DFT results

evGW0@r2SCAN run on PtTl2Br4Cl2 (I4/mmm, no. 139) finished: computed bandgap energy = 3.2 eV
DFT-HSE06 run on AlHfNi6 (P-6m2, no. 187) finished: computed bandgap energy = 0.0 eV
DFT-PBEsol run on Rb3CsSb2F10 (Amm2, no. 38) finished: computed bandgap energy = 4.7 eV
DFT-HSE06 run on MnSr2O2Cl2 (I4/mmm, no. 139) finished: computed bandgap energy = 1.4 eV
DD-RSH-CAM+SOC run on RhAgCs2Cl6 (P-3m1, no. 164), +1% biaxial strain in the (10-10) plane finished: computed bandgap energy = 5.2 eV
HSE03 run on V2Cu3Pd3 (C222) (remark: not the ground state) finished: computed bandgap energy = 0.0 eV
r2SCAN50 run on Ca2CN2O (R-3m, no. 166) finished: computed bandgap energy = 8.1 eV
WC run on Hf3GeSn2 (P3m1, no. 156) finished: computed bandgap energy = 0.0 eV
DFT-r2SCAN run on Ni7Ru (Fm-3m, no. 225) finished: computed bandgap energy = 0.0 eV
PBE0-1/3 run on Li3Sb (Fm-3m) finished: computed bandgap energy = 2.1 eV; vs experiment: band gap = 1.25 eV (β)
HLE17 run on MgCa5SSe5 (Cm, no. 8) finished: computed bandgap energy = 3.0 eV
vdW-DF-cx run on AlN (R3m, no. 160), -1.6% uniaxial strain along [0001] finished: computed bandgap energy = 3.7 eV; vs experiment: unstrained AlN (2H, P63mc): band gap = 6.2 eV (300 K)